First-principles data

IrRuCu2Al4 (Cmm2)
functional: PET-OMat-S (machine-learned potential)
lowest optical-branch frequency at the BZ center (negative for an imaginary mode): 110.2 cm⁻¹

LiCd2AlS4 (I-42m)
functional: r2SCAN
harmonic mean of the directional hole effective masses: 0.572 m0